Calculated properties

## monoclinic PbMn2I6 (space group C2/m)
rVV10 results
magnetization M: 1.1 μB per atom

## orthorhombic Sc5SbSe4 (space group Immm), (010) surface plane, 9.7-Å-thick slab
DFT-PBEsol results
electronic density of states near the Fermi level (within about 0.2 eV): 0.663 states/eV per atom

## Nb2RhCo2 (space group P4/mbm), Ni substituting for Rh, 1 in 6
DFT-r2SCAN results
substitutional energy: 0.8 eV

## tetragonal SrPtGa3 (space group I4mm), substitutional Au on the Pt site, 1 out of 5
DFT-r2SCAN results
electronic density of states near the Fermi level (within about 0.4 eV): 0.389 states/eV per atom

## hexagonal ScPt2Zn (space group P63/mmc)
DFT-r2SCAN results
average volume per atom: 17 Å^3/atom

## rhombohedral Mg2CdZn4O7 (space group R3m), neutral Zn vacancy (site 1 of 4), vs. pure elements, 42 atoms/cell
DFT-PBEsol results
ΔEf: 5.7 eV

## monoclinic MgAgCl3 (space group P21/m), (010) surface plane, 13.0-Å-thick slab
DFT-r2SCAN results
ionisation energy: 6.7 eV

## HfPd2Cu (space group P4/mmm), (110) surface, 4.7 Å film
DFT-r2SCAN results
remark: doubtful
electronic density of states near the Fermi level (within about 0.2 eV): 0.426 states/eV per atom